Calculated properties

When unstrained ZnTiO3 (R-3) is measured, the band gap is 3.1 eV. ZnTiO<sub>3</sub> (space group Cmc2<sub>1</sub>) (uniaxial strain ∥ [010]: +3%, transverse dimensions constant) was studied in DD-RSH-CAM, where its calculated direct band gap equals 5.314 eV.